DFT results

cubic AlGe2TaO6 (space group Fm-3m, #225)
functional: LDA
hole mass (harmonic mean over directions): 0.409 m_e

ordered GaSe0.75S0.25, ultrathin sheet, biaxial in-plane strain ε = +0.5%
functional: SCAN
remark: doubtful
hole mass (harmonic mean over directions): 2.557 m_e

KO3Cl (space group Pnma), +2.25% shear strain between [001] and [100]
functional: PBE
remark: doubtful
hole mass (harmonic mean over directions): 7.458 m_e

K2Na2H4SeS3 (space group Cm), +2.25% shear strain between [100] and [010]
functional: PBE
hole mass (harmonic mean over directions): 0.975 m_e
energy relative to the unstrained cell: 0.535 meV/atom
shear stress: 0.203 GPa

B3 AlSb, +3% (110) biaxial strain
functional: mBJ
hole mass (harmonic mean over directions): 0.203 m_e
experimental value: unstrained AlSb (zincblende, F-43m): hole mass = 0.4 m_e (300 K)

cubic TaZrCaKO6 (space group F-43m, #216)
functional: RPBE
remark: doubtful
hole mass (harmonic mean over directions): 1.436 m_e

tetragonal ordered Hf0.75Zr0.25O2 (space group P-4m2, #115)
functional: WC
remark: doubtful
hole mass (harmonic mean over directions): 1.178 m_e

trigonal GaScCu2O4 (space group P-3m1, #164)
functional: PBEsol
remark: doubtful
hole mass (harmonic mean over directions): 1.041 m_e

monoclinic ordered Si0.5Ge0.5 (space group C2/c, #15), under an applied pressure of 0.5 GPa
functional: GFN1-xTB (tight binding)
hole mass (harmonic mean over directions): 0.180 m_e

Pb2ZnF6 (space group I4/mmm), at 2.5 GPa
functional: optB88-vdW
hole mass (harmonic mean over directions): 1.201 m_e

SnSiO4 (space group P21), at 4.5 GPa
functional: PBE
remark: doubtful
hole mass (harmonic mean over directions): 4.648 m_e

orthorhombic TaVO4 (space group Cmc21, #36)
functional: BLYP
remark: doubtful
hole mass (harmonic mean over directions): 5.990 m_e

BaPbZr2O6 (space group Amm2)
functional: PBEsol
remark: doubtful
hole mass (harmonic mean over directions): 1.621 m_e

orthorhombic ordered Ge1.5Si1.5N4 (space group Imm2, #44), -1% (001) biaxial strain
functional: PBE
remark: doubtful
hole mass (harmonic mean over directions): 0.779 m_e

In2GaAl3N6 (space group P31m)
functional: PBE
hole mass (harmonic mean over directions): 0.476 m_e

alpha-BiB3O6 (space group C2, #5), +2.25% biaxial (100) strain at constant perpendicular cell length
functional: PBEsol
remark: doubtful
hole mass (harmonic mean over directions): 1.681 m_e

Zn4S3O (space group Cm), +1.2% biaxial strain in the (010) plane
functional: PBEsol+D3
hole mass (harmonic mean over directions): 0.394 m_e
energy relative to the unstrained cell: 2.315 meV/atom
mean in-plane stress, positive in tension: 1.811 GPa

M'-TaYO4 (space group P2/c, #13)
functional: GLLB-SC
hole mass (harmonic mean over directions): 2.179 m_e

TlGeI3 (space group R3m), +0.8% uniaxial strain along [0001]
functional: PBEsol
hole mass (harmonic mean over directions): 0.082 m_e
energy relative to the unstrained cell: 0.069 meV/atom
uniaxial stress, positive in tension: 0.098 GPa

LiCaAlF6 (space group P-31c), -1% biaxial strain in the (0001) plane
functional: PBE
remark: doubtful
hole mass (harmonic mean over directions): 8.751 m_e

tetragonal HfGeO4 (space group P-4m2, #115)
functional: RPBE
remark: doubtful
hole mass (harmonic mean over directions): 1.679 m_e

polar orthorhombic ZrO2, -1% (100) biaxial strain
functional: PBEsol
hole mass (harmonic mean over directions): 2.096 m_e
energy relative to the unstrained cell: 3.005 meV/atom
mean in-plane stress, positive in tension: -3.925 GPa

ZB GaAs, -3% (001) biaxial strain
functional: PBE
remark: doubtful: the gap is so narrow that the bands may be inverted
hole mass (harmonic mean over directions): 0.046 m_e
experimental value: unstrained GaAs (F-43m): hole mass = 0.48 m_e

trigonal ordered W0.25Mo0.75Se0.5Te1.5 (space group P3m1, #156), -3% axial strain in the [1-100] direction
functional: rev-vdW-DF2
remark: doubtful
hole mass (harmonic mean over directions): 0.709 m_e

tetragonal ordered In0.5Ga0.25Al0.25Sb (space group P-4m2, #115)
functional: r2SCAN
hole mass (harmonic mean over directions): 0.073 m_e

trigonal Mg2SiO4 (space group P-3m1, #164), +2% axial strain in the [0001] direction
functional: PBEsol
remark: doubtful
hole mass (harmonic mean over directions): 3.591 m_e

trigonal Hf2N2S (space group P-3m1, #164)
functional: r2SCAN
hole mass (harmonic mean over directions): 0.430 m_e
shear modulus (Hill average): 90.07 GPa
Young's modulus (Hill average): 232.0 GPa
elastic constant C11: 316.7 GPa
elastic constant C12: 156.6 GPa

Zn3S2Se (space group P3m1), +4.5% biaxial strain in the (0001) plane
functional: PBEsol
hole mass (harmonic mean over directions): 0.344 m_e
energy relative to the unstrained cell: 33.73 meV/atom
mean in-plane stress, positive in tension: 5.834 GPa

orthorhombic AuLa4LiO8 (space group Cmmm, #65), +1.5% axial strain in the [001] direction
functional: PBE
hole mass (harmonic mean over directions): 4.043 m_e

monoclinic ordered Sn1.5Ge1.5N4 (space group Pm, #6)
functional: PBE
remark: doubtful
hole mass (harmonic mean over directions): 2.671 m_e

orthorhombic ordered YSc0.5Al0.5N2 (space group Pmm2, #25)
functional: LDA
hole mass (harmonic mean over directions): 0.365 m_e

monoclinic ordered ZnS0.5Se0.5 (space group Cm, #8)
functional: PBEsol
hole mass (harmonic mean over directions): 0.283 m_e